DFT results

GaN (gallium nitride), Pt substitutional on Ga (PtGa), charge 0, spin 3/2, about C3v symmetry, nucleus: Ga with 4 N at 1.94 to 1.96 Å, 5.21 Å from the atom with the most spin / DD-PBE0 on HSE06 geometries (remark: the isotropic part lacks core polarization) / isotropic hyperfine parameter a(⁶⁹Ga): 2.82 MHz / axial hyperfine coupling constant b of ⁶⁹Ga (with A∥ = a + 2b): 0.33 MHz